When C19H18ClNO (No. 2) is calculated with r²SCAN+rVV10, the theoretical bandgap is 2.95 eV.